DFT results

crystal  symmetry  functional  ionisation energy by G0W0 [eV]  electron affinity by G0W0 at the most stable face [eV]
defect chalcopyrite zinc aluminum telluride(100)  -  band alignment in G0W0 (on r2SCAN's bands)  7.01  4.07
Cs3Li2GeAsP2(001)  P-1  band alignment in G0W0 (on r2SCAN's bands)  2.22  0.07